First-principles data

DFT-PBE run on orthorhombic CrCTe in #31 finished: DOS near EF (about ±0.4 eV) = 0.403 states/eV per atom, spin polarisation in the vicinity of the Fermi level = 50.80 %, maximum spin magnetic moment on a single atom = 2.005 μ_B